Simulation summary

According to r²SCAN+U, K2CeInBr8 (P2/m) has a calculated minimum vertical gap between the valence and conduction bands of 1.83 eV.
At the HSE06 level, Tl2CdInCl5 (Immm) shows a calculated minimum vertical gap between the valence and conduction bands of 4.18 eV, a calculated SOC-corrected band gap of 3.82 eV and a calculated lowest direct bandgap including spin-orbit interaction of 4.08 eV.
At the HSE06 level, Se2O3F2 (P-1) shows a calculated minimum vertical gap between the valence and conduction bands of 5.30 eV and a calculated SOC-corrected band gap of 5.13 eV.
At the r²SCAN+rVV10 level, KPbPmBr6 (P-31c) (remark: 4f levels left out) shows a calculated minimum vertical gap between the valence and conduction bands of 4.46 eV.
At the HSE06 level, LiTl2CuSe2 (Ibam) shows a calculated minimum vertical gap between the valence and conduction bands of 1.17 eV, a calculated SOC-corrected band gap of 0.67 eV and a calculated lowest direct bandgap including spin-orbit interaction of 1.11 eV.
At the HSE06 level, LaCuSnSe3 (P2_1/m) shows a calculated minimum vertical gap between the valence and conduction bands of 1.77 eV, a calculated SOC-corrected band gap of 1.47 eV and a calculated lowest direct bandgap including spin-orbit interaction of 1.75 eV.
According to r²SCAN+U, Na3Tl2NiO6 (C2/m) has a calculated minimum vertical gap between the valence and conduction bands of 0.87 eV and a calculated SOC-corrected band gap of 0.77 eV.
According to HSE06, Bi3Mg2Sb3O14 (R-3m) has a calculated minimum vertical gap between the valence and conduction bands of 4.18 eV, a calculated SOC-corrected band gap of 3.51 eV and a calculated lowest direct bandgap including spin-orbit interaction of 3.64 eV.